Simulation summary

With r2SCAN on r2SCAN+rVV10 geometries, we obtain for a free-standing (001) film of 6 cation layers cut from polar orthorhombic (Pca21) HfO2 (polar axis c, with 2 × (O replaced by 2 F) on each face per 26 Å² cell, faces named by its polarization as cut) (remark: not checked against measurements) an E(parent bulk) − E(monoclinic P21/c bulk) of 61.7 meV per cation. With PBEsol on r2SCAN+rVV10 geometries, we obtain for a free-standing (001) film of 7 cation layers cut from polar orthorhombic (Pca21) ZrO2 (polar axis c, bare, faces named by its polarization as cut) (remark: not checked against measurements) an E(parent bulk) − E(monoclinic P21/c bulk) of 52.3 meV per cation. With LDA on r2SCAN+rVV10 geometries, we obtain for a free-standing (001) film of 4 cation layers cut from polar orthorhombic (Pca21) Hf0.5Zr0.5O2 (polar axis c, Hf and Zr in alternate planes, 1×2 cell, with 1 × (O²⁻ added on the positive face and O²⁻ taken off on the negative face) per 53 Å² cell) (remark: not checked against measurements) an E(parent bulk) − E(monoclinic P21/c bulk) of 43.9 meV per cation.